DFT results

HSE06 hybrid DFT gives O vacancy near the amorphous HfO2/amorphous SiO2 interface (0.3 angstroms inside the HfO2 (amorphous) from interface 1) (remark: one site in one model; a metastable level; a lower structure may be missing; this method missed its lab check) a transition level above valence band of amorphous HfO2 (+2/+1) of 3.99 eV. TASK predicts that O vacancy near the amorphous HfO2/amorphous Al2O3 interface (3-coordinated site (all Hf) in amorphous HfO2, 4.1 Å away from interface 2) (remark: one site in one model; the glass itself may hold the carrier; the same calculation in HSE06 missed its lab check) has a transition level above valence band of amorphous HfO2 (+1/0) of 4.59 eV.